DFT results

When GeBi2Se2Te2 [R-3m] is calculated with DFT (LDA), the formation energy is -0.02 eV per atom.
When Zn2SnGeO6 [R3] is calculated with SevenNet-l3i5 (machine-learned potential), the formation energy is -1.50 eV per atom.
We ran MACE-MPA-0 (machine-learned potential) on Pd6In2BiSb [P-6m2] and found that its formation energy is -0.34 eV per atom.
When CH6F6N3Bi [R-3m] is calculated with r²SCAN+D3(BJ), the formation energy is -1.17 eV per atom.
We ran vdW-DF on BaCa2Al2Ga2 [R-3m] and found that its formation energy is -0.43 eV per atom.
When Hf3Ti2O10 [R-3m] is calculated with DFT-r2SCAN, the formation energy is -3.53 eV per atom.
We ran MS-B86bl on ZrAuPb [Pnma] (remark: doubtful: it includes the strain energy of another functional's geometry) and found that its formation energy is -0.28 eV per atom.
We ran PET-OMat-S (machine-learned potential) on MgBe4SSe4 [R3m] and found that its formation energy is -0.87 eV per atom.
We ran DFT-r2SCAN on V5MoC4 [P4/m] and found that its formation energy is -0.35 eV per atom.
When In3S4 [Fd-3m] is calculated with DFT (LDA), the formation energy is -0.61 eV per atom.
When TiTaRu2Si4 [P4mm] is calculated with r²SCAN-L, the formation energy is -0.31 eV per atom.
We ran DFT-PBEsol on NbCu3Al [Cmcm] and found that its formation energy is -0.08 eV per atom.
When Hg2Be4Se3Te3 [P3m1] is calculated with DFT-HSE06, the formation energy is -0.44 eV per atom.
When Cd2SnS3 [Immm] is calculated with LAK (remark: doubtful: it includes the strain energy of another functional's geometry), the formation energy is -0.64 eV per atom.
We ran DFT-HSE06 on Rh3NiAl6 [Amm2] (remark: doubtful: it includes the strain energy of another functional's geometry) and found that its formation energy is -0.94 eV per atom.
We ran DFT-PBEsol on W2Mn3Co [R-3m] and found that its formation energy is -0.12 eV per atom.